{"compound": "monoclinic HfO2", "space_group": "P21/c", "system": "S on O's site next to Sr on Hf's site, charge 0, on the O site with 3 Hf at 2.04 to 2.14 Å", "method": "DFT (r2SCAN)", "remark": "such values missed their lab check", "initial-state ΔBE(O 1s) vs. defect-free crystal (single atom at r = 4.3 Å from defect center) [eV]": 0.43, "initial-state ΔBE(O 1s) vs. defect-free crystal (single atom at r = 4.8 Å from defect center) [eV]": 0.38}
{"compound": "monoclinic ZrO2", "space_group": "P21/c", "system": "Sc on Zr's site next to Ta on Zr's site, charge 0", "method": "DFT (r2SCAN)", "remark": "such values missed their lab check", "initial-state ΔBE(O 1s) vs. defect-free crystal (single atom at r = 1.2 Å from defect center) [eV]": 0.05, "initial-state ΔBE(O 1s) vs. defect-free crystal (single atom at r = 1.4 Å from defect center) [eV]": 0.09, "initial-state ΔBE(O 1s) vs. defect-free crystal (single atom at r = 2.5 Å from defect center) [eV]": 0.52, "initial-state ΔBE(O 1s) vs. defect-free crystal (single atom at r = 2.7 Å from defect center) [eV]": -0.22, "initial-state ΔBE(O 1s) vs. defect-free crystal (single atom at r = 2.8 Å from defect center) [eV]": 0.06, "initial-state ΔBE(O 1s) vs. defect-free crystal (single atom at r = 2.9 Å from defect center) [eV]": -0.25}